DFT results

| Crystal | System | Method | Remark | Initial-state chemical shift of the Zn 1s binding energy from its mean in the defect-free film [eV] | Zn 1s binding energy shift in the initial-state approximation, relative to the same atom without the defect [eV] |
|---|---|---|---|---|---|
| amorphous indium zinc oxide with an atomic In:Zn ratio of 1:5 | Zn atom (bonded to 4 O; 3.85 Å from the defect) at interstitial H (charge +1; as a hydroxyl; nearest metals Zn at 2.4 Å, Zn at 2.4 Å, Zn at 2.5 Å, In at 2.7 Å and Zn at 2.7 Å) | r2SCAN meta-GGA | not checked against measurements; a learned potential made the glass; without the cell's charged background, about 0.2 eV higher per unit of positive charge; with the core hole its sign may differ | -0.03 | 0.15 |
| amorphous indium gallium zinc oxide with an atomic ratio of In:Ga:Zn = 1:3:6 | Zn atom (bonded to 4 O; 3.28 Å from the defect) at an O vacancy (charge +2; the missing O was bonded to 2 Ga and 2 Zn; nearest metals Zn at 2.1 Å, Ga at 2.5 Å, Zn at 2.5 Å, Ga at 3.3 Å and Ga at 3.3 Å) | r2SCAN meta-GGA | not checked against measurements; a learned potential made the glass; includes a lasting rearrangement of the glass; without the cell's charged background, about 0.2 eV higher per unit of positive charge; with the core hole its sign may differ | -0.45 | -0.18 |